Simulation summary

crystal; case; theory; remark; energy of the heaped or upright form less the flat-lying form [eV]
a 4-atom Mo cluster on bare ZrN(100); unreacted with the surface; RPBE; "the same calculation in r2SCAN+rVV10 missed its lab check; the program warned about an electronic state"; 1.75